Calculated properties

According to r2SCAN meta-GGA, the (100) surface of Zr5Al3 in I4/mcm (ending in Zr over Al) has an average surface stress (f_xx + f_yy)/2 (positive in tension) of 0.9 N/m.